Simulation summary

Sc2SnO (Pnma, no. 62) was studied in Meep, on r2SCAN, where its wire-grid extinction ratio at 248 nm equals 23.2 dB and its wire-grid transmittance at 248 nm equals 44 %.